First-principles data

Within DFT (PBEsol), W6Al2GaC3 (space group Cm) is found to have a longitudinal wave velocity of the polycrystalline aggregate of 5.241 km/s, a transverse elastic wave velocity in the polycrystal of 2.708 km/s and a Debye temperature from elastic constants of 384.8 K.
Within DFT (PBEsol), Rb2Na4Ag2S3O (space group Pm) (remark: doubtful: it relaxed to a cell whose proportions differ from the given one's by over 8%) is found to have a longitudinal wave velocity of the polycrystalline aggregate of 2.856 km/s, a transverse elastic wave velocity in the polycrystal of 1.382 km/s and a Debye temperature from elastic constants of 155.0 K.